First-principles data

compound & symmetry & system & method & remark & result \\
\hline
Sn1 Ti1 V2 & P42/mmc, #131 & neutral vanadium-on-Ti antisite defect, 32-atom supercell, elemental reference states & PET-OMAD-S (machine-learned potential) & - & energy of formation 0.23 eV \\
MgCoAs & Pnma & (010) surface, 3.9 Å film & LDA & doubtful: it includes the strain energy of another functional's geometry & surface energy per unit area 1.25 J/m² \\
In2 Sb4 Se4 Te5 & Cm, #8 & nanosheet, layer count 2 & MGGAC & doubtful & electron affinity (EA) 4.87 eV \\
La2ScPt3Si4 & P-4m2 & neutral Sc-on-Pt antisite (4-fold site), 30-atom cell, from the pure elements & r2SCAN & - & energy of formation 1.80 eV \\
ordered In0.2Al0.8Sb & I-4, #82 & (100)-oriented surface, 9.8 Å thick film & HSE06 & - & calculated lowest direct band-gap energy E_dir 0.886 eV \\
β-OsP4 & P-1 & (001) surface, 11.7 Å film & optB88-vdW & doubtful: it includes the strain energy of another functional's geometry & surface energy per unit area 1.86 J/m² \\
Fe1 Sc3 Si3 & C2/m, #12 & Ni dopant on a Fe site, 1 of 6 replaced & r2SCAN & - & density of states within about 0.4 eV of the Fermi energy 0.570 states/eV per atom \\
ordered InP0.8Sb0.2 & Cm, #8 & (010)-oriented surface, 6.4 Å thick film & r2SCAN & - & electron affinity (EA) 4.46 eV \\
Ba2 O6 Re1 Sr1 & R-3, #148 & neutral Sr-on-Ba antisite defect, simulation box of 30 atoms & r2SCAN & - & cell spin magnetic moment 3 Bohr magnetons; max. atomic spin moment m_s 0.547 Bohr magnetons \\
La2 O6 Sn1 Sr1 & P21/c, #14 & (001)-oriented surface, 6.0 Å thick film & HSE06 & - & calculated E_g 3.79 eV \\
ordered Na0.25Li0.75TiIrSn & P-43m, #215 & - & SCAN+rVV10 & - & energy at which optical absorption first reaches 10 per micrometre 1.711 eV; reflectance (589 nm) 55.15 %; index of refraction at 589 nm 6.008; 589 nm extinction coefficient 2.114; index of refraction at 193 nm 1.807; 193 nm extinction coefficient 2.174 \\
Cl2 Ge1 Y2 & - & S dopant on a Cl site in a sheet, 1 of 14 replaced & HSE06 & doubtful & workfunction 4.49 eV \\